Computed values

We ran the study of a defect (r2SCAN+rVV10, against HSE06's band edges) on Se_Br in Li2HfBr6 [R-3, No. 148] and found that its ΔHf of the defect at EF = E_VBM + Eg/2 in its most favorable growth limit is 1.23 eV, its peak emission energy Eem is 1.60 eV and its classical capture barrier is 0.67 eV.

When SrPd5 [P6/mmm, No. 191] is calculated with r²SCAN, the formation energy is -0.38 eV per atom.

When Si: the Si(001) surface with 1 Cl and 2 Ge added, structure 26aa5b is calculated with PBEsol, the ΔE vs. initial structure is -1.03 eV.

We ran r²SCAN on Ti3Mo2Ga2C4 [R-3m, No. 166] and found that its net magnetic moment μ is 0.00 Bohr magnetons per atom.